First-principles data

Compound & System & Functional & Remark & Result \\
\hline
N_O defect near the interface between amorphous Al$_{2}$O$_{3}$ and the amorphous InGaZn$_{4}$O$_{7}$ beneath it & at a depth of 6.4 Å in amorphous InGaZn$_{4}$O$_{7}$ from interface 1, with 1 Ga, 1 In and 2 Zn nearest neighbors & HSE06 & one site in one model; the glass itself may hold the carrier; includes a wider rearrangement of the stack; this method missed its lab check; includes rebonding & vertical level above valence band of amorphous InGaZn4O7 (charge +1 to +2) -0.11 eV; relaxation energy after the vertical transition (charge +1 to +2) 1.59 eV; mass-weighted displacement ΔQ between the charge states (+2/+1) 12.2 amu^½ Å \\
amorphous InGaZnO$_{4}$ with a surface OH density of 6.9 nm⁻² & band of the bend of OH bonded to two Zn (mixed with the bend of OH bonded to Ga and In; the lower in wavenumber of 2 such; one mode per cell) at the reacting site after the step O-SiH3* + H2O → O-SiH2(OH)* + H2 (earlier: SiH3(NiPr2) binds at O-H and loses NiPr2 as HNiPr2), cell area 1.2 nm² & r2SCAN+rVV10 & such values missed their lab check in r2SCAN+rVV10; one small patch, and a learned potential made the glass; the product may have lower forms & harmonic wavenumber 687 cm-1; harmonic wavenumber with D in place of H 499 cm-1 \\
hafnon (HfSiO$_{4}$) & complex of Si-site B and a Si antisite on the Hf site, lowest formation energy configuration for each q & HSE06 & not checked against measurements & relaxation volume (charge -1, Fermi level at the valence band top) -13.9 Å³; relaxation volume (charge -1, Fermi level at the conduction band bottom) -17.8 Å³; slope of the formation energy with tensile biaxial strain in the (001) plane (charge -1, Fermi level at the valence band top) 389 meV/%; slope of the formation energy with tensile strain under uniaxial stress along [100] (charge -1, Fermi level at the valence band top, minimum over orientations) 126 meV/%; slope of the formation energy with tensile strain under uniaxial stress along [100] (charge -1, Fermi level at the valence band top, maximum over orientations) 244 meV/% \\
a-GaZnO (Ga:Zn = 1:2) & Zn atom (bonded to 4 O; 3.59 Å from the defect) at interstitial H (charge -1; as a hydroxyl; nearest metals Zn at 2.4 Å, Zn at 2.5 Å, Zn at 2.6 Å, Zn at 2.6 Å and Ga at 3.2 Å) & r2SCAN & such values missed their lab check; a learned potential made the glass; metals trap two of the electrons, and in HSE06 such forms are almost never as stable as charge +1; includes a lasting rearrangement of the glass & quadrupole coupling C_Q of ⁶⁷Zn -48.4 MHz; field-gradient asymmetry η 0.33 \\